DFT results

| compound | space group | case | method | remark | result | experiment |
|---|---|---|---|---|---|---|
| NbW3Se6Te2 | Pm | - | PBE+D3(BJ) | - | volume 21.3 A^3/atom | - |
| Co3RuSi4 | R3, rhombohedral | -4.5% strain applied along the [1-100] axis | WC | doubtful: differences from other cells or methods may come from unequal k-meshes, smearings or other settings | magnetization M 0.07 μB per atom | - |
| cubic ZrBaO3 | Pm-3m, cubic | with the lattice vectors of SrZrO3 | TASK | - | average electron effective mass 0.50 m0 | - |
| ZrSnSr2O6 | P4/mmm, tetragonal | under 12 GPa pressure | DFT-r2SCAN | - | calculated electronic band gap 5.22 eV | - |
| Ti4Cu3O12 | Im-3, cubic | - | r2SCAN+rVV10 | doubtful: it includes the strain energy of another functional's geometry | enthalpy of formation -2.36 eV per atom | - |
| cubic double perovskite BiYBa2O6 | - | with the lattice vectors of Ba2YNbO6 | HSE06@PBE | - | calculated electronic band gap 4.14 eV | - |
| HfCoSiGe | Pm | - | DFT-PBEsol | - | ρ 9.371 g/cm3; nearest-neighbor distance averaged over all atoms 2.410 Å; a 5.552 Å; unit-cell edge length b 3.696 Å; lattice parameter c 5.853 Å; β angle of the conventional unit cell 93.67 degrees | - |
| orthorhombic GeS | - | - | GW (G₀W₀@PBE) | doubtful: the k-points may have missed a band edge, or a crossing of bands | calculated electronic band gap 1.41 eV | band gap = 1.65 eV |
| ordered Sc0.25Al0.75N | Pm-3m, cubic | under 4 GPa pressure | DFT-r2SCAN | - | wavenumber of the lowest-lying optical phonon at the Brillouin zone centre (negative if imaginary) 265.8 1/cm; mean electronic dielectric constant ε_∞ 5.925; orientationally averaged refractive index in the long-wavelength limit 2.434; signed birefringence (n_ε − n_ω) 0.000 | - |
| ordered SrHf0.5Ti0.5O3 | Amm2, orthorhombic | - | DFT-PBE | - | a 8.001 Å; unit-cell edge length b 5.765 Å; lattice parameter c 5.819 Å; ρ 6.156 g/cm3; nearest-neighbor distance averaged over all atoms 2.087 Å | - |
| MgPb2S2Se | P3m1, trigonal | - | LAK | - | volume 25.7 A^3/atom | - |
| SnCdO2 | P21/m, monoclinic | under 2 GPa pressure | optB88-vdW | - | hole effective mass (harmonic mean over directions) 0.901 m0 | - |
| ordered MgBr1.5Cl0.5 | - | isolated sheet | rev-vdW-DF2 | - | electron affinity (EA) 3.38 eV | - |
| TaCrN2 | P-6 | - | DFT-PBE | - | magnetization M 0.30 μB per atom | - |
| ordered Si0.5Ge0.375Sn0.125 | P3m1, trigonal | - | DFT-PBEsol | - | a 3.980 Å; lattice parameter c 13.15 Å; ρ 4.132 g/cm3; nearest-neighbor distance averaged over all atoms 2.416 Å | - |
| ordered Ga0.2Al0.8As | Imm2, orthorhombic | +1% strain applied along the [001] axis | DFT-PBE | - | volume 23.8 A^3/atom | - |